{"formula": "GaSi2HS", "sg": "P3m1", "xc": "LDA", "volume [Å³ per atom]": 18.5}
{"formula": "BaHfSb2", "sg": "R-3m, rhombohedral", "xc": "r²SCAN", "energy of formation [eV per atom]": -0.92}
{"formula": "K2NiF4-type Ca2SiO4", "case": "+2% (100) biaxial strain, out-of-plane dimension fixed", "xc": "GGA-PBEsol", "remark": "without LO-TO splitting", "top optical phonon [cm⁻¹]": 725}
{"formula": "Be4ZnS5", "sg": "R3m, rhombohedral", "xc": "r²SCAN", "mean electron mass [electron masses]": 0.38}
{"formula": "NaC2N2Br", "sg": "C2/m, monoclinic", "xc": "r²SCAN", "remark": "doubtful", "hole mass (harmonic mean over directions) [m_e]": 1.537}
{"formula": "HfZr4TiN6", "sg": "P4mm, tetragonal", "xc": "GGA-PBEsol", "resistivity at 300 K [μΩ cm]": 20.6}
{"formula": "RbCsMgBrCl3", "sg": "I4mm, tetragonal", "xc": "DD-r2SCANH", "calculated band gap [eV]": 7.85}
{"formula": "In4AlAs4Sb", "sg": "R3m, rhombohedral", "xc": "r2SCAN+D4", "remark": "doubtful: the gap is so narrow that the bands may be inverted", "hole mass (harmonic mean over directions) [m_e]": 0.069}
{"formula": "Ca5VO6", "sg": "C2/m, monoclinic", "case": "-2% strain applied along the [010] axis", "xc": "r²SCAN", "remark": "not the ground state", "calculated band gap [eV]": 1.28}
{"formula": "SrCaZr2N4", "sg": "P4mm, tetragonal", "xc": "r2SCAN+D3(BJ)-ATM", "volume [Å³ per atom]": 16.4}
{"formula": "SrAgTeCl", "sg": "P4/nmm", "xc": "GGA-PBEsol", "volume [Å³ per atom]": 25.5}
{"formula": "WPt2Ni", "sg": "I-4m2, tetragonal", "xc": "HSE", "calculated band gap [eV]": 0.00}
{"formula": "LuZn", "sg": "Pm-3m, cubic", "case": "using the ZrZn cell parameters", "xc": "r²SCAN", "density of states within about 0.2 eV of the Fermi level [states/eV per atom]": 0.720, "mean Fermi velocity [10⁵ m/s]": 4.544, "Drude plasma energy (mean over directions) [eV]": 5.202, "resistivity times mean free path, ρλ (mean over directions) [10⁻¹⁶ Ω m²]": 9.989}
{"formula": "CsAgMgTe2", "sg": "I-4m2, tetragonal", "case": "+3% strain applied along the [100] axis", "xc": "GGA-PBEsol", "lowest optical phonon at the zone centre (negative if imaginary) [cm⁻¹]": 42.02, "mean electronic relative permittivity": 6.319, "long-wavelength refractive index (mean over directions)": 2.514}
{"formula": "In2AlN3", "sg": "P3m1, trigonal", "case": "biaxially strained by -1% in the (0001) plane", "xc": "HSE", "calculated smallest direct gap [eV]": 1.356}
{"formula": "YPtAuAg", "sg": "I-4m2, tetragonal", "case": "+1% axial strain along [001] at fixed cross-section", "xc": "HSE", "calculated band gap [eV]": 0.00}